Calculated properties

crystal  space group  case  functional  remark  result
hexagonal CrGaP  P-62m  uniaxial [1-100] strain of +1.6%, laterally clamped  MACE-MPA-0 (machine-learned potential)  -  energy difference ΔE with respect to the unstrained lattice 0.929 meV/atom; axial stress under uniaxial loading (tensile positive) 1.367 GPa
monoclinic InYN₂  P2₁/m  biaxially strained by +1.5% in the (010) plane  DFT (r2SCAN)  -  energy difference ΔE with respect to the unstrained lattice 5.807 meV/atom; average of the two in-plane principal stresses (tension taken as positive) 4.537 GPa
orthorhombic Sn₂HfGeO₈  Cmm2  uniaxially strained by +1.5% along [100]  MACE-MPA-0 (machine-learned potential)  -  energy difference ΔE with respect to the unstrained lattice 2.428 meV/atom; axial stress under uniaxial loading (tensile positive) 4.349 GPa
trigonal ZnCdS₂  P3m1  uniaxially strained by -3.6% along [1-100]  DFT (PBEsol)  -  energy difference ΔE with respect to the unstrained lattice 5.771 meV/atom; axial stress under uniaxial loading (tensile positive) -2.211 GPa
epsilon-InSe  -  biaxially strained by +2% in the (0001) plane  PBE+D3(BJ)  -  energy difference ΔE with respect to the unstrained lattice 4.673 meV/atom; average of the two in-plane principal stresses (tension taken as positive) 1.332 GPa
tetragonal NiCo₂Si₆  I4/mmm  biaxially strained by +1% in the (100) plane  PET-OMat-S (machine-learned potential)  -  energy difference ΔE with respect to the unstrained lattice 1.838 meV/atom; average of the two in-plane principal stresses (tension taken as positive) 2.215 GPa
Au2In3Sb  R3m  -1% biaxial strain in the (0001) plane  DFT (PBEsol)  doubtful  energy difference ΔE with respect to the unstrained lattice 1.592 meV/atom
cubic Zr₃SiO₈  P-43m  uniaxially strained by +1.2% along [110]  DFT (PBEsol)  -  energy difference ΔE with respect to the unstrained lattice 1.065 meV/atom; axial stress under uniaxial loading (tensile positive) 2.913 GPa
Cu2InGaO4  P-3m1  +0.5% uniaxial strain along [0001]  MACE-MPA-0+D3(BJ) (machine-learned potential)  -  energy difference ΔE with respect to the unstrained lattice 0.283 meV/atom; axial stress under uniaxial loading (tensile positive) 1.440 GPa
trigonal Cu₂ClBr  P3m1  +1.6% (0001) biaxial strain, out-of-plane dimension fixed  PET-MAD-S 1.6 (machine-learned potential)  -  energy difference ΔE with respect to the unstrained lattice 3.805 meV/atom; average of the two in-plane principal stresses (tension taken as positive) 1.759 GPa
Mn2PtNi5  Cmmm  -1% uniaxial strain along [100]  PET-OMat-S (machine-learned potential)  -  energy difference ΔE with respect to the unstrained lattice 0.542 meV/atom; axial stress under uniaxial loading (tensile positive) -1.435 GPa
ZnTe  -  uniaxial [001] strain of +1.6%, laterally clamped  PET-OMAD-S (machine-learned potential)  -  energy difference ΔE with respect to the unstrained lattice 1.579 meV/atom; axial stress under uniaxial loading (tensile positive) 1.099 GPa
BN  P63/mmc  +3.6% biaxial strain in the (0001) plane  rVV10  -  energy difference ΔE with respect to the unstrained lattice 70.86 meV/atom; average of the two in-plane principal stresses (tension taken as positive) 31.52 GPa
monoclinic GaCuSeTe  Cc  biaxially strained by +1% in the (100) plane  PET-OMAD-S (machine-learned potential)  -  energy difference ΔE with respect to the unstrained lattice 1.764 meV/atom; average of the two in-plane principal stresses (tension taken as positive) 1.141 GPa
trigonal AlGaInSb₃  P3m1  uniaxially strained by +1% along [1-100]  DFT (PBE)  -  energy difference ΔE with respect to the unstrained lattice 0.521 meV/atom; axial stress under uniaxial loading (tensile positive) 0.577 GPa
MoWS₄  -  2D form, in-plane strain: +1%, biaxial  PET-OMat-S (machine-learned potential)  -  energy difference ΔE with respect to the unstrained lattice 2.764 meV/atom; avg. in-plane σ2D (tension > 0) 1.498 N/m